[r2SCAN] antipolar orthorhombic (Pbca) ZrO2 with Y on 3.12% of the cation sites, Ga on 3.12% of the cation sites and compensating vacancies on 1.56% of the O sites, stress-free, one quasi-random Zr30YGaO63 cell (remark: not checked against measurements): theoretical band gap (counting any defect levels) = 4.24 eV
[HSE06] Ca and Si co-doped wurtzite GaN (16.7% and 16.7% of cation sites, respectively), zero stress, one Ga32Ca8Si8N48 special quasirandom structure (SQS) (remark: not checked against measurements): static permittivity perpendicular to c (at fixed strain) = 10.40, static permittivity along c (at fixed strain) = 12.05
[LAK on r²SCAN geometries] amorphous InGaZnO4, In atom (bonded to 6 O; 2.82 Å from the defect) at interstitial H (charge -1; as a hydroxyl; nearest metals Zn at 2.4 Å, Zn at 2.5 Å, Ga at 2.5 Å, Ga at 2.5 Å and In at 2.8 Å) (remark: such values missed their lab check, which had only other elements; a learned potential made the glass; metals trap two of the electrons, and in HSE06 such forms are almost never as stable as charge +1): quadrupole coupling C_Q of ¹¹⁵In = 128 MHz
[r²SCAN with semicore states] amorphous mixed oxide of indium, gallium and zinc in the atomic proportions 5:1:3, O atom (bonded to 3 In and 1 Zn at 1.93 to 2.28 Å) (the lower in coupling of 2 such), sample 1, generated by quenching, no defect introduced (remark: such values missed their lab check; a learned potential made the glass): quadrupole coupling C_Q of ¹⁷O = 1.28 MHz
[rev-vdW-DF2] Si2H6 adsorbate on a C54-type TiSi2(111) slab with Si termination and 4.4 preadsorbed CH3CH(CH3)O per nm², slab cell with a surface area of 1.36 nm² (remark: the surface itself rearranges; the layer rearranges into a lower form than its reference; an adsorbed state may be short-lived; the search may have missed a lower arrangement of the layer): Si-H bond length within the adsorbate = 1.49 Å, Si-Si bond length within the adsorbate = 2.35 Å
[HSE06 on r²SCAN geometries] amorphous mixed oxide of indium, gallium and zinc in the atomic proportions 1:1:4, O atom (bonded to 1 Ga and 2 Zn; to 1 In, 1 Ga and 2 Zn without the defect; 2.91 Å from the defect) at interstitial H (charge -1; as H on metal; nearest metals In at 1.8 Å, In at 2.0 Å, Zn at 3.0 Å, Zn at 3.0 Å and Zn at 3.2 Å) (remark: such values missed their lab check; a learned potential made the glass; usually not the lowest form at this charge; includes a lasting rearrangement of the glass): quadrupole coupling C_Q of ¹⁷O = 3.57 MHz
[PBEsol] Zn-substituted wurtzite BeO (8.33% cation-site substitution), stress-free, Be44Zn4O48 SQS supercell, one configuration, monodomain (remark: not checked against measurements): elastic constant C11 = 397 GPa, elastic constant C12 = 128 GPa, elastic constant C13 = 99 GPa, elastic constant C33 = 429 GPa, elastic constant C44 = 121 GPa
[one-shot HSE06 on r²SCAN+rVV10 orbitals and geometries] free-standing HfO2 slab (parent phase: tetragonal P42/nmc, orientation: (110), cation layers: 6), Miller indices referred to a 3.6 × 3.6 × 5.2 Å cell, 3 H2O adsorbed per 26 Å² surface cell on each side (remark: not checked against measurements; some molecules are loosely bound and turn easily; the bare film was held to its symmetry; sensitive to the arrangement of H): change in ionisation energy from the bare film (from the bulk band edge, mean of both faces) = -2.23 eV